Simulation summary

Q: What does DFT-LDA give for AuVS2 (space group R-3m)?
A: The calculated band gap is 0.00 eV.

Q: What does DFT-LDA give for ilmenite-type calcium metaplumbate?
A: The mean electronic relative permittivity is 4.762, the long-wavelength refractive index (mean over directions) is 2.182, the birefringence (extraordinary less ordinary index) is -0.172 and the lowest optical phonon at the zone centre (negative if imaginary) is 105.2 cm⁻¹.

Task: estimate the r²SCAN result for Al4Ga3P6Sb (space group R3m).
Answer: formation energy -0.56 eV per atom

Task: estimate the r2SCAN+D3(BJ) result for ThMgBr6 (space group C2/m).
Answer: mean distance from the Mg site to its 6 nearest neighbours 2.682 Å